DFT results

formula  space group  theory  remark  intrinsic resistivity at 300 K [μΩ-cm]
PtNi5Sn2  I4/mmm  r²SCAN  doubtful  34.6